Computed values

Compound	Space group	Functional	Result	experiment
C20H10Cl2N2O2	#2	r2SCAN+rVV10	N 2p electron count per atom (filled states) 3.4; N 2p-band center vs. VBM (occupied states) -6.52 eV; Cl 3p electron count per atom (filled states) 5.0; Cl 3p-band center vs. VBM (occupied states) -3.82 eV	-
Ga5Mg6Ge	#65	r²SCAN	volume-normalized absorption cross section of a small nanosphere in water (400–700 nm) 10 μm²/μm³; volume-normalized absorption cross section of a small nanosphere in water (700–1350 nm) 1.5 μm²/μm³	-
RuTeSe	P213	HSE06	theoretical energy band gap 1.2 eV	-
C18H18N4O6	#1	r2SCAN+rVV10	hole effective mass along a 0.91 m₀; m_h* normal to the ac plane 42 m₀	-
InBi3Te6	#160	r2SCAN+rVV10	in-plane (ab) hole effective mass 0.43 m₀; hole effective mass along c 1.0 m₀	-
LiAgTiF6	P-31c	r²SCAN	principal component of the electric field gradient at the lithium site -0.031 ×10²¹ V/m²; EFG asymmetry parameter η at the Li site 0.00; magnitude of C_Q(Li) 0.030 MHz; position of the highest-frequency peak in the lithium NQR spectrum 0.015 MHz; principal component of the electric field gradient at the silver site -1.11 ×10²¹ V/m²; EFG asymmetry parameter η at the Ag site 0.00	-
Al2Zn2Sm	#139	r²SCAN	ε_2 at 3 eV excluding the intraband (Drude) term 17; ε_2 at 5 eV excluding the intraband (Drude) term 7.1	-
parahilgardite (Ca2B5O9Cl·H2O)	-	r²SCAN	energy above hull (E_hull) 0.0 meV per atom; cohesive energy of the solid 6.05 eV atom⁻¹; density 2.69 g/cm3	Ca2B5O9Cl(H2O) (hilgardite, Cc): density = 2.71 g/cm³